formula & space group & case & method & result \\
\hline
Ni2CoFe & Pmm2 & - & PBEsol & longest Co bond length in the first coordination shell 2.479 Å \\
Co4B3 & C2/c & uniaxially strained by +1% along [001] & PBE & longest Co bond length in the first coordination shell 2.233 Å; mean ε_trans -0.291 % \\
CoKO2 & Cmme & -1% isotropic strain within the (110) plane & PBEsol & longest Co bond length in the first coordination shell 1.735 Å; out-of-plane strain ε⊥ for the (110) orientation 0.483 % \\
RuRhCo2 & Cm & +2% biaxial strain in the (010) plane & PBE & longest Co bond length in the first coordination shell 2.688 Å; out-of-plane strain ε⊥ for the (010) orientation -1.385 % \\